Computed values

Compound & Symmetry & System & Method & Result & lab value \\
\hline
Hf$_4$TiVN$_4$ & Cm & - & BEEF-vdW & ΔE$_f$ -1.36 eV/atom & - \\
Ta3Nb3Co7 & R3m & Sn substituting for Ta (16-fold site), 1 in 12 & rev-vdW-DF2 & density of states N(E) averaged over approximately E$_F$ ± 0.4 eV 1.167 states/eV per atom & - \\
cadmium telluride(001) surface & Pnma & 15.3 Å film & TPSS & E$_{vac}$ − E$_{VBM}$ 5.29 eV & CdTe (F-43m): ionisation energy = 5.9 eV (photoemission threshold) \\
chalcopyrite zinc germanium arsenide & I$\bar{4}$2d & titanium-for-germanium substitution, 1 in 10 & HSE06 & calculated maximum bandgap in the neighbourhood of the Fermi energy 1.275 eV; calculated gap between the highest occupied and lowest unoccupied levels 1.275 eV & undoped ZnGeAs2 (I-42d): band gap = 1.15 eV \\